DFT results

Q: What does DFT-PBEsol give for Ni2PdAuSn2 (P4/nmm, tetragonal)?
A: The mean atomic volume is 16.3 A^3/atom.

Task: estimate the DFT-PBEsol result for Au2Se (Pn-3m, cubic) (remark: doubtful).
Answer: mean atomic volume 27.8 A^3/atom

Q: What does DFT-PBEsol give for La2RhGa4Ge2 (I4/mmm, tetragonal) (remark: without LO-TO splitting)?
A: The maximum zone-center phonon frequency (no LO-TO splitting) is 238 cm^-1.

As measured, SiP (Cmc21) has a density of 2.4 g/cm³ (powder).
Task: estimate the r2SCAN+D3(BJ) result for silicon phosphide (C2/m, monoclinic).
Answer: density 2.407 g/cm3, average nearest-neighbor distance ⟨d_NN⟩ 2.257 Å, unit cell dimension a 15.70 Å, lattice constant b 3.514 Å, length of lattice vector c 9.278 Å and conventional-cell β 107.2 deg

Task: estimate the MS1 result for Ti3Ta3Si4 (Amm2, orthorhombic).
Answer: density of electronic states g(E) within roughly 0.2 eV on either side of the Fermi level 0.313 states/eV per atom

Task: estimate the WC result for TaW2Ag (Fm-3m, cubic).
Answer: mean atomic volume 16.4 A^3/atom

Q: What does DFT-r2SCAN give for Li3AuTe2 (I4132)?
A: The density is 5.615 g/cm3, the average nearest-neighbor distance ⟨d_NN⟩ is 2.725 Å, the unit cell dimension a is 10.38 Å and the average Li-site bond length (10 nearest neighbors) is 3.068 Å.

Task: estimate the DFT-PBEsol result for Co4Au5 (I4/mmm, tetragonal) (spins alternating (001) planes).
Answer: magnetic moment per atom 0.00 μ_B/atom